Compound  Symmetry  Functional  Remark  ΔH$_{mix}$ relative to PdSe$_{2}$ (Pa-3) and PdS$_{2}$ (Pa-3) [meV/atom]
ordered PdSe$_{0.25}$S$_{1.75}$  No. 146  SevenNet-0 (machine-learned potential)  doubtful: the cell and its end members may not have kept one structure  4.405
PdSeS  No. 198  DFT-PBE  doubtful: the cell and its end members may not have kept one structure  19.11
Pd4Se5S3  R3  PET-OMAD-S (machine-learned potential)  doubtful: the cell and its end members may not have kept one structure  17.20